[r2SCAN] a-In–Ga–Zn–O with cation ratio In:Ga:Zn = 4:2:3, In atom (bonded to 5 O; 2.95 Å from the defect) at an O vacancy holding one H (charge -1; as H on metal; the missing O was bonded to 1 In, 1 Ga and 2 Zn; nearest metals Ga at 1.7 Å, Zn at 1.9 Å, Zn at 1.9 Å, In at 2.6 Å and Ga at 3.2 Å) (remark: such values missed their lab check, which had only other elements; a learned potential made the glass; metals trap two of the electrons, and in HSE06 such forms are almost never as stable as charge +1): ¹¹⁵In C_Q = 205 MHz, asymmetry parameter η of the electric field gradient tensor = 0.20